Computed values

Task: estimate the r2SCAN result for the interface between TiN and BAs(110).
Answer: interfacial energy 2.53 J m⁻²

Q: What does r²SCAN+rVV10 give for the NiSb(10-11) [P6_3/mmc]/CuInTe2(103) [I-42d] interface?
A: The shortest distance across the interface is 2.48 angstrom and the interface dipole is -0.38 eV.

Task: estimate the r2SCAN result for Hf in Ti.
Answer: concentration coefficient of the stacking fault energy (SFE) -0.827 mJ/m² per at.%, SFE of the pure metal 349.498 mJ/m² and solute misfit volume 5.187 Å3

Task: estimate the HSE06 + spin-orbit coupling result for the junction between Al0.4375In0.5625As and AlSb0.6875As0.3125, coherently strained to (001)-oriented InP.
Answer: conduction band offset of the second layer with respect to the first layer 0.472 eV, valence band offset of the first layer with respect to the second layer -0.441 eV, computed band gap of the first layer 1.293 eV and computed band gap of the second layer 1.324 eV

Task: estimate the r²SCAN+rVV10 with HSE06 band edges result for Cm B4C(010) on P-4m2 InGaSb2(100) [zincblende (110)].
Answer: valence band offset of the film with respect to the substrate -1.80 eV and conduction band offset of the film with respect to the substrate 1.87 eV

Q: What does r²SCAN+rVV10 with HSE06 band edges give for a vertical WSSe/PtSeTe heterostructure of monolayers (remark: this method failed a lab check: barrier for holes)?
A: The valence band offset of the bottom layer with respect to the top layer is 0.384 eV.

Q: What does r²SCAN with hybrid band edges give for a-Hf0.7Sm0.3O1.85 in contact with GaN (remark: a learned potential made the glass; this method failed a lab check: barrier for electrons; 4f levels left out)?
A: The electron barrier height is 1.946 eV.

Task: estimate the r²SCAN+rVV10 with dielectric-dependent hybrid r²SCAN band edges result for CdSnAs2(100) [I-42d] deposited on AlInAs2(001) [P-4m2] [zincblende (100)], coincidence cell 4 (remark: not checked against measurements).
Answer: valence band offset of the film with respect to the substrate 0.30 eV and conduction band offset of the film with respect to the substrate -1.10 eV

Task: estimate the r²SCAN+rVV10 with HSE06 band edges result for monolayer antimonene on Fe(110) (remark: this method failed a lab check: a barrier's change between two contacts, against spectra).
Answer: electron barrier height 0.799 eV and hole barrier height 0.67 eV

Q: What does r²SCAN+rVV10 with HSE06 band edges give for SiC(111)B [F-43m] deposited on SrAu2O4(100) [I4_1/a]?
A: The valence band offset of the film with respect to the substrate is 0.60 eV and the conduction band offset of the film with respect to the substrate is -0.30 eV.

Q: What does r²SCAN with hybrid band edges give for a-Ga2O3 in contact with InGaAs2 (remark: a learned potential made the glass; this method failed its lab check)?
A: The electron barrier height is 0.755 eV and the hole barrier height is 3.411 eV.

Q: What does r²SCAN with HSE06 band edges give for Ir3Ru/a-HfO2 (remark: a learned potential made the glass; doubtful)?
A: The hole barrier height is 3.232 eV.